## LiBeF3 (space group C2/c, monoclinic)
DFT-r2SCAN results
formation energy: -3.4 eV per atom
expt.: LiBeF3 (phase not stated): formation enthalpy -394.5 kcal/mol, or -3.421 eV/atom (298 K)

## 1T-SnSe2 (space group P-3m1, trigonal)
vdW-DF-cx results
formation energy: -0.3 eV per atom
expt.: formation enthalpy -124.7 kJ/mol (298 K)

## La3MoC3 (space group P63/m, hexagonal)
DFT-r2SCAN results
formation energy: -0.2 eV per atom

## HfMo3O8 (space group P63mc, hexagonal)
DFT-r2SCAN results
formation energy: -2.4 eV per atom

## Sc8MoB12O3 (space group P-3m1, trigonal)
DFT-r2SCAN results
formation energy: -1.4 eV per atom

## CsSbAs (space group Fmmm, orthorhombic)
r2SCAN+rVV10 results
formation energy: -0.4 eV per atom

## Mn10FeGe9N20 (space group I-4, tetragonal)
DFT-r2SCAN results
formation energy: -0.4 eV per atom

## FeTe (space group I-4m2, tetragonal)
DFT-r2SCAN results
formation energy: 0.0 eV per atom

## MgSiAs2 (space group P41212)
DFT-r2SCAN results
formation energy: -0.3 eV per atom

## PtTe (space group R-3m, rhombohedral)
DFT-r2SCAN results
formation energy: -0.3 eV per atom

## Hf2ZrB4N (space group R-3m, rhombohedral)
DFT-r2SCAN results
formation energy: -1.2 eV per atom

## CdHfN2 (space group R-3m, rhombohedral)
r2SCAN+rVV10 results
formation energy: -1.0 eV per atom

## norbergite-type Al3BO6
DFT-r2SCAN results
formation energy: -3.1 eV per atom

## Co3Mn10N13 (space group C2/m, monoclinic)
DFT-r2SCAN results
formation energy: -0.4 eV per atom

## MgTaN2 (space group R-3m, rhombohedral)
DFT-r2SCAN results
formation energy: -1.3 eV per atom

## Cs6K4Pd3Pt2C10 (space group Cm, monoclinic)
DFT-r2SCAN results
formation energy: -0.1 eV per atom

## Ca2Mg3In (space group R-3m, rhombohedral)
DFT-r2SCAN results
formation energy: -0.3 eV per atom

## Ta16B15 (space group Imm2, orthorhombic)
DFT-r2SCAN results
formation energy: -0.8 eV per atom

## VBO4 (space group I-4, tetragonal)
DFT-PBEsol results
formation energy: -2.4 eV per atom

## HfTi2TaN4 (space group I4/mmm, tetragonal)
DFT-r2SCAN results
formation energy: -1.7 eV per atom

## Sc3Hf3Os4Ir2 (space group Pmm2)
DFT-r2SCAN results
formation energy: -0.8 eV per atom

## KSn2Br5 (space group I4/mcm, tetragonal)
r2SCAN+rVV10 results
formation energy: -1.1 eV per atom

## MgAs2O6 (space group P42/mnm, tetragonal)
DFT-HSE06 results
formation energy: -1.5 eV per atom

## NH4F (space group P63mc, hexagonal)
optB86b-vdW results
formation energy: -0.9 eV per atom
expt.: formation enthalpy -464 kJ/mol (solid, 298 K)